[HSE] monoclinic Ag2In2SeS3 (C2), +0.5% isotropic strain within the (001) plane: d_max from S to its first coordination shell = 2.591 Å, strain perpendicular to the (001) plane = -0.615 %